Calculated properties

## Si1 Ti1 [Pnma], free-standing [010] nanowire (d = 1.02 nm), modeled as a periodic Ti10Si10 cell of 20 atoms
r²SCAN results
remark: magnetic here, unlike the bulk, perhaps spuriously; another spin state competes
largest atomic magnetic moment: 1.17 μB
lowest atomic magnetic moment (negative if opposed to the largest): -0.96 μB
net sum of the atomic magnetic moments (per 20-atom cell): 0.56 μB

## Ru1 Si1 [Pm-3m], Sn solute, rich limits from the elemental reference phases or the onset of spontaneous vacancy formation, neglecting secondary compound phases
PBEsol on r2SCAN geometries results
remark: the same calculation in r2SCAN missed its lab check; may not be converged with the cell's size; this route is in doubt
equilibrium activation energy of diffusion by Ru vacancies, from its most stable site (Ru-rich): 8.32 eV
equilibrium activation energy of diffusion by Ru vacancies, from its most stable site (Si-rich): 5.56 eV

## anatase (TiO2), Y-Y pair (Y_Ti–Y_Ti), charge -1, spin 1/2, about C1 symmetry, nucleus: Ti with 6 O at 1.80 to 2.25 Å, 2.25 Å from the atom with the most spin
HSE06 results
net p spin on the atom (in its PAW sphere): -0.002 electrons
net d spin on the atom (in its PAW sphere): -0.009 electrons

## N2H4 on F-functionalized α-cristobalite SiO2(101) (4.9 F per nm²), adsorbed as the whole molecule, 0.61 per square nanometre
r2SCAN+rVV10 results
net Bader charge on the adsorbate: 0.07 e
vacuum level shift on adsorption: -0.94 eV

## amorphous In-Ga-Zn-O (In:Ga:Zn = 3:2:1), O atom (bonded to 2 In and 2 Ga; 2.78 Å from the defect) at an O vacancy holding two H (charge 0; as two H on metals; the missing O was bonded to 2 In and 1 Ga; nearest metals Ga at 2.0 Å, In at 2.0 Å, In at 2.2 Å, Ga at 3.2 Å and Ga at 3.4 Å)
r²SCAN results
remark: such values missed their lab check; a learned potential made the glass
quadrupole coupling C_Q of ¹⁷O: -1.45 MHz
field-gradient asymmetry η: 0.55

## bare Mo(110) surface, band of the skeletal bend at C bonded to three C and Ru (mixed with the rock of CH3 bonded to C; the highest in wavenumber of 3 such; one mode per cell) at the reacting site after the step Ru(dmbd)(CO)3 → Ru(dmbd)(CO)2* + CO* (dmbd = 2,3-dimethylbutadiene), in-plane cell area of 1.1 nm²
PBEsol results
remark: such values missed their lab check in r2SCAN+rVV10; the product may have lower forms
harmonic wavenumber: 589 cm-1

## bare monoclinic ZrO2(-111), ordered monolayer of the phosphonic acid C6H6F9O3P (R-PO(OH)2 → RPO3H* + H*, R = 1H,1H,2H,2H-perfluorohexyl, H* on a surface anion), 2.25 molecules per nm², 1 per cell
rev-vdW-DF2 results
remark: protons moved, so the layer isn't quite the equation's product
number of gauche bonds in the tails: 0 per cell
mean number of bonds to the surface: 3 per molecule
mean bond length from the molecule's O to the surface's Zr: 2.19 Å

## 4H-SiC [P6_3mc], complex of a C vacancy and a vanadium atom occupying a Si lattice site, C(h) and Si(h) sites, M = 2 μB (q = +1) and 1 μB (q = 0)
HSE06 results
remark: the spin is unsure; the carrier changes its orbital on the way; such barriers missed their lab check, and real ones can be far lower
Marcus capture barrier (electron capture at charge +1): 0.63 eV
classical capture barrier from the configuration-coordinate curves (hole capture at charge 0): 0.48 eV
Marcus capture barrier (hole capture at charge 0): 0.45 eV

## Si2 Ti1 [Cmcm], Ta diffusing interstitially, axes a < c < b
r²SCAN results
magnetic moment of Ta (at the transition state): 0 μB
relaxation volume (at the transition state): 28.3 Å³
shortest Ta-Si distance (at the transition state): 2.46 Å
shortest Ta-Ti distance (at the transition state): 2.61 Å

## formation of CoCl* and Cl* from CoCl2* on the Al/Co-terminated CoAl(110) slab with Al preadsorbed at an areal density of 14.3 nm⁻², in-plane cell area 0.91 nm²
harmonic transition-state theory on RPBE//rev-vdW-DF2 results
remark: the surface itself rearranges; an adsorbed state may be short-lived
log10 of the backward rate constant in s⁻¹ (300 °C, per site at unit coverages): 8.8

## H-transfer step from adsorbed NH2 to the Ir(100) surface, NH2* → NH* + H*
optB88-vdW//rev-vdW-DF2 results
remark: not checked against measurements
reaction energy (each species adsorbed separately): 0.24 eV

## amorphous In-Ga-Zn-O (In:Ga:Zn = 2:3:1), In atom (bonded to 6 O; 3.70 Å from the defect) at an O vacancy holding two H (charge +2; as one H on metal and a hydroxyl; the missing O was bonded to 1 In and 2 Ga; nearest metals Ga at 1.9 Å, In at 2.1 Å, Ga at 2.5 Å, In at 3.1 Å and Ga at 3.5 Å)
r²SCAN results
remark: such values missed their lab check, which had only other elements; a learned potential made the glass
quadrupole coupling C_Q of ¹¹⁵In: 239 MHz
field-gradient asymmetry η: 0.83

## β-Si3N4(0001) with F and NH coverages of 6.0 and 6.0 nm⁻², respectively, reaction Si* + F* + iPrOH(g) → Si(OiPr)* + HF(g) at a top Si atom (originally bonded to 3 N and 1 F), surface area of 1.50 nm² per cell
rev-vdW-DF2//r2SCAN+rVV10 results
remark: not checked against measurements
reaction energy of the ligand's uptake: 0.21 eV

## perovskite-type BaTiO3, (001)-oriented film, in-plane lattice constants fixed to those of LaNiO3, space group P4mm
r2SCAN+rVV10 results
remark: not checked against measurements
strain energy relative to the stress-free cell: 208.9 meV per formula unit
mean in-plane stress (positive if tensile): -11.1 GPa
imposed biaxial strain (positive if tensile): -4.99 %

## RuO4 adsorbed on Si(100)-(2×1), with one NH2 and one H on each dimer, and every NH2 on the same side of the row, coverage 0.85 per nm², intact
r2SCAN+rVV10 results
remark: the gap nearly closes, so it's sensitive to the cell and method; at best metastable, as a reacted form is lower in r2SCAN+rVV10; a bond of the surface opens
shortest bond from adsorbate O to surface Si: 1.72 Å
largest change in Ru-O bond length on adsorption: 0.209 Å

## amorphous Ga-Zn oxide (Ga:Zn = 1:2), Ga atom (bonded to 4 O; 3.55 Å from the defect) at an O vacancy holding two H (charge +2; as one H on metal and a hydroxyl; the missing O was bonded to 1 Ga and 3 Zn; nearest metals Zn at 1.7 Å, Zn at 2.0 Å, Zn at 2.9 Å, Ga at 3.0 Å and Zn at 3.1 Å)
HSE06 on r2SCAN geometries results
remark: such values missed their lab check; a learned potential made the glass; includes a lasting rearrangement of the glass; the sign means little, as η is near 1
quadrupole coupling C_Q of ⁷¹Ga: -9.0 MHz